How well do first-principles methods describe MnP-type RhSi?

### Density
| source | value | notes |
|---|---|---|
| experiment | 8.071 g/cm³ | MnP type, X-ray density |
| DFT (PBE) | 7.817 g/cm³ | calculated |
| DFT (PBEsol) | 8.06 g/cm³ | calculated |
| r2SCAN+rVV10 | 8.02 g/cm³ | calculated |
| r2SCAN meta-GGA | 7.96 g/cm³ | calculated |